Al₂Pd₂Sr (space group P4/nmm) was studied in DFT-r2SCAN, where its bare intraband plasma frequency ħω_p equals 5.02 eV, its lowest bare plasma energy over all polarisations equals 3.66 eV, its energy of the lowest plasmon mode equals 11.81 eV, its plasmonic figure of merit −ε′/ε″ at 633 nm equals 1.0, its solar absorptivity of the opaque material equals 26 % and its T_vis of a 10 nm film equals 39 %.
Heusler MnNi₂Si was studied in DFT-r2SCAN, where its bare intraband plasma frequency ħω_p equals 6.42 eV, its energy of the lowest plasmon mode equals 17.73 eV, its solar absorptivity of the opaque material equals 44 %, its T_vis of a 10 nm film equals 34 % and its average interband dielectric loss factor ε″ over the 800–2500 nm band equals 9.9.
W6MoCr (space group Cmmm) was studied in DFT-r2SCAN, where its bare intraband plasma frequency ħω_p equals 6.05 eV, its lowest bare plasma energy over all polarisations equals 5.95 eV, its energy of the lowest plasmon mode equals 15.87 eV, its solar absorptivity of the opaque material equals 37 %, its T_vis of a 10 nm film equals 17 % and its spectral width of the hyperbolic regime equals 0.00 eV.
Within DFT-r2SCAN, Lu5Ga3 (space group P63/mcm) is found to have a bare intraband plasma frequency ħω_p of 1.89 eV, a lowest bare plasma energy over all polarisations of 1.74 eV, an energy of the lowest plasmon mode of 13.97 eV, a plasmonic figure of merit −ε′/ε″ at 633 nm of 0.11, a solar absorptivity of the opaque material of 45 % and a T_vis of a 10 nm film of 27 %.